Simulation summary

| Crystal | Symmetry | Case | Theory | Remark | Result |
|---|---|---|---|---|---|
| monoclinic HfO2 with a fluorinated (001) face carrying bridging fluorine at an areal density of 7.6 nm⁻² | - | B atom (bonded to 3 F, and to O of the surface) of intact adsorbed BF3, θ = 0.95 nm⁻² | HSE06 ΔSCF on r2SCAN+rVV10 geometries | its lab check passed, but had no case like this; one of several forms of this termination; the surface is metastable, as it has a lower form | B 1s core ionization energy (relative to the vacuum level of the surface with no adsorbate, calibrated using one experimental peak) 200.14 eV |
| monoclinic Ga2O3 | - | Al dopant on a Ga site adjacent to a Li dopant on a Ga site, charge 0, spin 1, on the Ga site with 4 O at a mean 1.84 Å and the Ga site with 6 O at a mean 2.00 Å, about C1 symmetry, nucleus: Li with 4 O at 1.84 to 1.98 Å, part of the defect, 1.96 Å from the atom with the most spin | DFT-HSE06 | - | local p-channel spin population (PAW-sphere projection) -0.002 electrons |
| amorphous ternary oxide containing gallium and zinc in a mole ratio of 1 to 2 | - | 24 Ga atoms, no defects, quench #7 | DFT-r2SCAN | not checked against measurements; a learned potential made the glass | mean Ga 1s core-level binding-energy shift in the initial-state approximation for the 23 sites bonded to 4 O, with respect to the mean of all Ga sites 0.01 eV |
| N dangling bond bonded to three Ga in the HfO2/GaN(0001) interfacial region | - | 1.2 Å into the GaN from interface 2, the N face, (000-1), of GaN against HfO2, total charge 0, reaction: N• + H2 → N-H + H | LC-ωPBE + transition-state theory with a kT/h prefactor | one path at one site in one model; the released atom ends up bonded, not free; not checked against measurements | log10(kf/s⁻¹) with zero-point energy correction at 125 °C 9.7; log10(kf/s⁻¹) with zero-point energy correction at 400 °C 11.2 |
| Ni2Al3 | P-3m1 | randomly placed interstitial O atoms, 6.0 per 100 lattice sites, begun near sites of Ni, with those atoms pushed between the sites instead | r2SCAN on PBEsol geometries | not fully relaxed | ΔE per interstitial, started instead from the MLIP-selected site 0.87 eV; change in energy per interstitial if begun instead on the site that a DFT search chose 0.73 eV |
| GaN (P63mc) with In on 6.25% of the Ga sites (2.7×10²¹ cm⁻³) | - | periodic array of neutral dopants, at the undoped r2SCAN lattice, no spin-orbit coupling | TASK on r2SCAN geometries | not checked against measurements | zone-folding-corrected conduction-band group velocity relative to the undoped band's, at the Fermi level that one electron per dopant would give 0.98; unfolded conduction-band spectral weight at the Fermi level expected for one electron per dopant 96 %; In-projected weight of the conduction band at the EF expected for one electron per dopant 5.4 %; replaced-atom character of the undoped conduction band at the energy corresponding to a filling of one electron per dopant 2.3 % |
| InAlP2 | No. 115 | Ba dopant on an Al site | DD-RSH-CAM | a charge may not be stable; this method missed its lab check | (2+/0) charge transition level above the VBM 0.19 eV; (2+/0) charge transition level below the CBM 2.19 eV |
| the aqueous conversion of [Ce(C2H3O2)3(H2O)4] (distorted tricapped trigonal prismatic, doublet, ligand bound by 5 carboxyl O) to [Ce(C2H3O2)3(H2O)5] (capped square antiprismatic, doublet, ligand bound by 4 carboxyl O) | - | balanced by liquid water; ligand, in any protonation state: acetate | ωB97M-V/SMD//B3LYP-D4 with no outer waters | not checked against measurements | standard ΔG at 25 °C 10.4 kJ mol⁻¹ |
| amorphous ternary oxide containing indium and zinc in a mole ratio of 2 to 1 | - | O atom (bonded to 2 In and 2 Zn; 3.45 Å from the defect) at an O vacancy (charge +2; the missing O was bonded to 1 In and 3 Zn; nearest metals Zn at 1.9 Å, Zn at 2.3 Å, Zn at 2.4 Å, In at 2.5 Å and In at 3.3 Å) | LAK on r2SCAN geometries | such values missed their lab check; a learned potential made the glass | C_Q (e²qQ/h) of ¹⁷O 2.00 MHz |
| monoclinic ZrO2 | - | Tc dopant on a Zr site, charge +1, spin 1, about C1 symmetry, nucleus: Zr with 7 O at 2.04 to 2.28 Å, 3.43 Å from the atom with the most spin | PBEsol on HSE06 geometries | hardly checked against measurements for such a metal; the isotropic part is numerically unsure by about 3 MHz; the isotropic part lacks core polarization | ⁹¹Zr Fermi contact term A_iso -6.77 MHz |
| otherwise unpassivated GaSb(110) surface | - | reaction Cl* + H* → HCl(g) (recombinative desorption) at two bonded surface atoms (Ga-Cl and Sb-H), surface cell area 1.58 nm² | r2SCAN+rVV10 | - | ΔE_ZPE of activation -0.09 eV; difference in zero-point energy between the separated products and the reactant state (products minus reactant) -0.03 eV |
| SiO2/Si0.5Ge0.5(001) strained to Si | - | Si dangling bond (backed by two Si and one Ge, a centre of the Pb family) near the interface, 0.9 Å into the Si0.5Ge0.5 from interface 1, total charge 0, reaction: Si• + HCl → Si-Cl + H | LC-ωPBE | one path at one site in one model; not checked against measurements | asymptotic reaction energy (separated reactants to separated products) 0.60 eV |
| (101)-oriented α-cristobalite SiO2 with 4.9 single surface silanol groups per square nanometer | - | etch step (*O)SiF(CH3)2 + HF(g) + NH3(g) → *OH + NH3(g) + SiF2(CH3)2(g) (HF breaking the last Si-O back bond, with NH3 as the proton's relay), 1.63 nm² supercell | HSE06-D3(BJ)//r2SCAN+rVV10 with a CCSD(T) cluster correction | not checked against measurements; a proton is already shared or passed in the adsorbed state | energy change on co-adsorbing the two unreacted molecules (negative means bound) -1.61 eV |
| CuCl2(001) | - | reaction Cu* + 2 Cl* + 2 H2O(g) → Cu vacancy + Cu(OH)2(g) + 2 HCl(g) at a top Cu atom (originally bonded to 4 Cl), surface unit cell of 1.67 nm² | HSE06-D3(BJ)//r2SCAN+rVV10 | r2SCAN+rVV10 missed its lab check on which materials etch; a lower magnetic state may exist; a structure isn't fully relaxed; its electronic state is in doubt | overall energy of reaction per atom etched 5.41 eV |
| cubic GaAs | - | Mg dopant on a Ga site adjacent to an O dopant on an As site, charge 0, Cs symmetry, local vibrational mode: the highest of 4, shared by the defect's Mg and O | DFT-r2SCAN | - | harmonic ¹⁶O → ¹⁸O isotope shift for the defect O atom -21.0 cm⁻¹; change in harmonic vibrational wavenumber when magnesium-26 replaces magnesium-24 in the defect center -3.5 cm⁻¹ |
| clean InAs(001)(2×4)-β2 | - | reaction AsH3(g) → AsH2* + H* (dissociative adsorption; AsH2 goes to the In atom and H to the As atom) at a threefold atom at the trench's edge and the dimer atom that it bears (bare In and bare As), surface cell area 2.96 nm² | r2SCAN+rVV10 | - | d(As–In) at the TS (bond formed) 2.71 Å; d(H–As) at the TS (bond formed) 1.85 Å; d(As–H) at the TS (bond cleaved) 1.79 Å; lower bound on ν_imag at the transition state 808 cm⁻¹ |
| wurtzite GaN | - | Ta interstitial, μ_tot(q = +5) = 0 μB, μ_tot(q = +4) = 1 μB | HISS | the same atoms are lower as another defect; an unsure charge correction; such barriers missed their lab check, and real ones can be far lower | nonradiative electron capture barrier in the Marcus approximation, charge state +5 before capture 1.63 eV; height of the crossing point above the initial-state minimum in the configuration coordinate diagram, hole capture at q = +4 0.02 eV; nonradiative hole capture barrier in the Marcus approximation, charge state +4 before capture 0.01 eV |
| bare TiN(100) surface | - | reacted NiCp2 (split into C5H5Ni (on N) and C5H5 (on Ti)), θ = 0.86 nm⁻² | r2SCAN on r2SCAN+rVV10 geometries | other products may be lower | work function Φ of the adsorbate/substrate system 3.61 eV |
| the reaction Zr(CH3O)(MeCp)2(CH3)* → Zr(CH3O)(MeCp)2* + CH3* on Al-terminated D023-ZrAl3(110) | - | - | RPBE//rev-vdW-DF2 | the reactant is unbound in this method, so this means little | activation energy from the adsorbed reactant 0.58 eV |
| pristine iridium (111) substrate | - | C atom (bonded to 2 H, N and C; one of 2 alike) of intact adsorbed HNEt2, θ = 0.98 nm⁻² | PBEsol ΔSCF on r2SCAN+rVV10 geometries | not checked against measurements | core-level C 1s binding-energy shift (relative to C bonded to 2 H, N and C in gaseous HNEt2, after adding the adsorbate-free surface's work function) -0.33 eV |
| near-interface In_Hf in an a-HfO2/a-InGaZn4O7 stack | - | 1.1 Å deep in the a-HfO2 layer measured from interface 2, bonded to 6 O | DFT-r2SCAN | one site in one model; involves a charge at which the stack's own anions bond to each other; not converged with the cell's size; the same calculation in HSE06 missed its lab check | +1/-1 trap level above the valence band edge of amorphous InGaZn4O7 0.51 eV |
| amorphous Ga-Zn oxide (Ga:Zn = 1:1) | - | Ga atom (bonded to 4 O; 3.55 Å from the defect) (the lower in shift of 2 such) at interstitial H (charge +1; as a hydroxyl; nearest metals Zn at 2.4 Å, Ga at 2.4 Å, Zn at 2.4 Å, Ga at 2.6 Å and Zn at 3.0 Å) | DFT-r2SCAN | not checked against measurements; a learned potential made the glass; without the cell's charged background, about 0.2 eV higher per unit of positive charge; with the core hole its sign may differ | initial-state ΔBE(Ga 1s) vs. the Ga mean in the defect-free film 0.14 eV; ΔEB(Ga 1s, initial state) with respect to the same site in the defect-free cell 0.03 eV |
| SiO2 on the {0001} faces of 4H-SiC (structural model 3) | - | Si dangling bond (backed by three C) with P in place of the Si (charge +1; spin moment 1 μB; 0.8 Å into the 4H-SiC from the interface at the Si face (0001) of 4H-SiC; nearest its centre are P at 0.0 Å, C at 1.8 Å and C at 1.8 Å) in a stack | PBEsol on HSE06 geometries | atoms' shifts narrowly missed their lab check; one small model of the interface | average initial-state C 1s BE shift due to the defect for 3 atoms 1.8 Å from its center 1.40 eV; average initial-state Si 2p BE shift due to the defect for 4 atoms 3.0 Å from its center 0.59 eV; average initial-state Si 2p BE shift due to the defect for 3 atoms 3.1 Å from its center 0.59 eV; initial-state Si 2p XPS shift produced by the defect at a single atomic site 3.2 Å from its center 0.61 eV; initial-state O 1s XPS shift produced by the defect at a single atomic site 3.3 Å from its center 0.48 eV; initial-state Si 2p XPS shift produced by the defect at a single atomic site 3.3 Å from its center 0.62 eV |
| A-type La2O3 | - | F dopant on an O site adjacent to a missing O atom, charge -3, spin 1, on the O site with 6 La at a mean 2.73 Å and the O site with 4 La at a mean 2.39 Å, about C1 symmetry, nucleus: O with 4 La at 2.30 to 2.46 Å, 2.43 Å from the atom with the most spin | PBEsol on HSE06 geometries | the ground state is unsure | ¹⁷O isotropic hyperfine coupling constant -0.04 MHz; axial component of the ¹⁷O hyperfine tensor, (A∥ − A_iso)/2 1.20 MHz; quadrupolar coupling constant χ of oxygen-17 -1.09 MHz; spin-up minus spin-down electron count in the atom's Voronoi cell 0.102 electrons |
| Be-doped AlAs (F-43m, 6.8×10²⁰ cm⁻³, 3.12% of Al sites substituted) | - | periodic doping, neutral charge state, lattice vectors held at pristine r2SCAN values, -43m symmetry at the dopant | DFT-r2SCAN | not checked against measurements | mean Be nearest-neighbour bond length 2.313 Å; Be displacement from the substitutional site 0.00 Å; avg. NN bond length of the replaced host atom (undoped) 2.459 Å |
| [1-210] symmetric tilt grain boundary with (30-32) boundary plane in hcp Hf | - | - | DFT-PBEsol | the same calculation in r2SCAN missed its lab check; may depend on the cell's size | grain boundary energy 0.721 J m⁻² |
| polar o-phase (Pca21) ZrO2 (001) film with 6 layers of metal ions and vacuum on both sides | - | c as the polar axis, 1×2 supercell of area 53 Å², positive and negative faces capped with 2 OH⁻ and 2 H⁺ respectively, 1 Zr replaced by Ce in the cation layer nearest the positive face | r2SCAN+rVV10 | not checked against measurements | solution energy per Ce, taking up fluorite CeO2 and giving off monoclinic ZrO2 -0.188 eV per Ce |
| rutile SnO2 | No. 136 | Cr dopant on a Sn site, charge +1, spin 1/2, about D2h symmetry, nucleus: Sn with 6 O at 2.05 to 2.15 Å, 3.69 Å from the atom with the most spin, mean of 4 alike | PBEsol on HSE06 geometries | the ground state is unsure; the isotropic part lacks core polarization | isotropic ¹¹⁹Sn hyperfine coupling constant A_iso -31.8 MHz; anisotropic part (A∥ − a)/2 of the ¹¹⁹Sn hyperfine interaction -1.13 MHz |
| sapphire (Al2O3) | - | Y dopant on an Al site adjacent to an O interstitial, charge 0, C1 symmetry, local vibrational mode: the 2nd highest of 2, mainly a stretch of Al-O | RPBE at r2SCAN's lattice | its lab check passed, but had no case like this; may lie within the host's longitudinal optical band | vibrational frequency in the harmonic approximation 894 cm⁻¹ |
| Ti on Si's site with added H near the interface of Si4O5N2 on Si(001) | - | 3.1 Å into the Si from interface 1 | DFT-HSE06 | one site in one model; not checked against measurements | binding energy with respect to atomic H (positive = exothermic binding), q = 0 → 0 2.13 eV; binding energy with respect to atomic H (positive = exothermic binding), q = -1 → -1 2.07 eV; H detachment energy to a free atom (electron chemical potential at Si midgap, positive if bound) 2.13 eV; energy required to remove H as a free atom with EF at the bottom of the Si conduction band 2.07 eV |
| HfN | No. 225 | Nb replacing Hf at the metal-centered coherent twin boundary (cations on the twin plane), (111), | DFT-r2SCAN | - | niobium Bader net charge at the nearest site to the fault plane 1.27 e; dNN(Nb), site closest to fault plane 2.311 Å; Bader charge of Nb far from the fault 1.38 e; shortest bond length of Nb in the bulk-like region away from the fault 2.314 Å; relaxation volume far from the fault -1.2 Å^3 |
| polar o-Hf0.75Zr0.25O2 with 6.25% of the cations replaced by Ge | - | 0 GPa, one Hf23Zr7Ge2O64 quasirandom supercell, spatially uniform +P to −P switching, cross-plane oxygen motion through Pbcm | HSE06 on r2SCAN+rVV10 geometries | - | calculated E_gap (at the transition state) 5.27 eV |